Computed values

α-aluminum(III) oxide, H substituting for O, μi = μi(pure element) for every species / r2SCAN with HSE06 band edges (remark: not checked against measurements) / formation energy with the Fermi level at midgap 5.59 eV / q minimizing the formation energy E_f(q) at EF = Eg/2 above the VBM 1 e
ZnCl_ads on rhodium (111) / RPBE//rev-vdW-DF2 (remark: the same calculation in rev-vdW-DF2 missed its lab check) / ΔEf (vs. Zn(s), HCl(g), H2(g)) -1.52 eV